amorphous phase of InGaZnO4 (3 K/ps quench), O atom (bonded to 2 Ga and 1 Zn; 3.80 Å from the defect) at interstitial H (charge +1; as a hydroxyl; nearest metals Zn at 2.4 Å, In at 2.6 Å, In at 2.7 Å, In at 2.8 Å and In at 2.8 Å) by r²SCAN (remark: such values missed their lab check; a learned potential made the glass; the sign means little, as η is near 1) -> quadrupole coupling C_Q of ¹⁷O 2.60 MHz, field-gradient asymmetry η 0.93